{"formula": "MgO", "sg": "Fm-3m", "case": "Ti on Mg's site next to a vacancy of Mg, charge +1, spin 1/2, about Cs symmetry", "xc": "DD-PBE0 on HSE06 geometries", "remark": "HSE06, which gave the structure, may spread the hole too far", "sum of Mg atomic spin populations [electrons]": -0.01, "sum of O atomic spin populations [electrons]": 1.01, "sum of Ti atomic spin populations [electrons]": 0.00}